Calculated properties

Task: estimate the r2SCAN+rVV10 result for C10H12AgF3N2O2 [No. 2].
Answer: shortest C–H bond length 1.09 angstrom, shortest C–O bond length 1.23 angstrom, shortest C–F bond length 1.34 angstrom, shortest C–N bond length 1.34 angstrom and shortest Ag–N bond length 2.25 angstrom